Calculated properties

diamond cubic Si, pair made of a substitutional Se dopant and a substitutional Pt dopant, charge 0, spin 1, about C3v symmetry, nucleus: Si with 4 Si at 2.36 Å, 7.7 Å from the atom with the most spin, mean of 6 alike / PBEsol on HSE06 geometries (remark: the ground state is unsure; a mean over unlike nuclei or directions; not a gapped ground state in this method; sensitive to the k-mesh) / net unpaired spin inside the atomic Voronoi polyhedron: 0.010 electrons